Calculated properties

Within TASK, interstitial hydrogen near the interface between amorphous Al2O3 and the underlying amorphous SiO2 (2.5 Å inside a-Al2O3 from interface 2, coordinated by 1 O (q = +1) or 2 Al (q = -1)) (remark: one site in one model; a metastable level in HSE06; the same calculation in HSE06 missed its lab check) is found to have an Et − Ev (0/-1), a-Al2O3 of 1.00 eV.